DFT results

r2SCAN meta-GGA predicts that GaP2 [#36] has a volume of 21.1 Å³/atom.
r2SCAN meta-GGA predicts that FeB4 [#137] has an energy of formation of 0.06 eV/atom.
r2SCAN meta-GGA gives the ScTaN2 (0001) surface [#194] a work function of 3.47 eV.
HSE06 hybrid DFT gives CsAcS2 [#166] a computed band gap of 3.57 eV.
r2SCAN meta-GGA predicts that GeSi2O6 [#5] has an electronic permittivity of 2.56, a lowest optical vibration at Γ of 48 cm⁻¹ and a highest vibration at Γ, with the longitudinal shift of 1235 cm⁻¹.
r2SCAN+rVV10, without spin-orbit coupling, averaged at 300 K gives Sr4Sb2Se [I-42d] a mean hole mass of 0.57 mₑ.
r2SCAN meta-GGA gives the Na3VMn6Ga2As8 (0001) surface [#164] a surface energy of 0.55 J/m2.
phonons at Γ and the response to a field (r2SCAN) gives Ag2PdO3 [R3c] (temperature: 900, bands: hse06, carriers: electrons, doping: 19) a static permittivity, as AMSET was given it of 15.5 and a polar phonon's effective energy of 32 meV.
r2SCAN+rVV10 predicts that Pb4MgSe5 [#79] has an energy of formation of -0.80 eV/atom.
the bands' velocities (r2SCAN, with PBEsol's spin-orbit correction) gives SrAuIn6 [#123] a plasma energy in r2SCAN, with any correction for spin-orbit coupling of 4.84 eV.
r2SCAN's bands fitted to HSE06's (with spin-orbit coupling) predicts that ScSiTe3 [R-3] (temperature: 600, bands: hse06, carriers: electrons, doping: 19) has a band gap of the bands used, in HSE06 with spin-orbit coupling of 1.05 eV.
r2SCAN meta-GGA gives Mg4CuAg3Sb4 [#215] a density of 6.06 g/cm³, an energy above competing phases of 17 meV/atom, a cohesive energy of 2.74 eV/atom and a states at Fermi level of 0.09 per eV per atom.
HSE06 hybrid DFT predicts that α-MgAgSb has a computed least direct gap of 0.75 eV.
at 0 K, r2SCAN+rVV10 gives defect chalcopyrite ZnGa2Se4 [#82] a largest clamped Pockels coefficient r of 3.66 pm/V, a clamped n³r in the best direction of 65.6 pm/V and a largest clamped n³r over the permittivity along the field of 6.74 pm/V.
r2SCAN meta-GGA predicts that Lu2Sc2SiBiTe2 [#65] has an energy of formation of -1.10 eV/atom.
an optimally tuned hybrid with spin-orbit coupling predicts that Ag2ZnSiS4 [#7] has a computed band gap of 3.53 eV. Experimentally, it has a band gap of 3.28 eV (monoclinic, direct).
r2SCAN meta-GGA gives Bi2SeS2 [#166] a shear modulus of 14 GPa and a Young's modulus of 36 GPa.
r2SCAN+rVV10 predicts that Cs3LiZnGaSb3 [#174] has a volume of 36.5 Å³/atom.
r2SCAN meta-GGA predicts that Tl2Ta3NbO11 [C2/c] has a volume of 12.7 Å³/atom.
HSE06 hybrid DFT gives Be4Al2O7 [#160] a computed least direct gap of 7.40 eV.
BSE on r2SCAN predicts that RuONCl3 [Cmcm] has a linear dichroism of the O K edge of 10.24 Mb and a depth of the O K edge's first peak under the conduction band by the Bethe-Salpeter equation of 3.2 eV.
HSE06 hybrid DFT predicts that Rb2AgTaSe4 [#70] has a computed least direct gap of 2.96 eV and a computed band gap with spin-orbit coupling of 2.93 eV.
LDA against the same mixture relaxed again predicts that Ni3InGe2 [#191] (compare: mixture) has an energy in LDA above the mixture of its competing phases of -5 meV per atom.
r2SCAN meta-GGA gives the (10-10) surface of LaB3O6 [R3] a surface energy of 1.20 J/m2.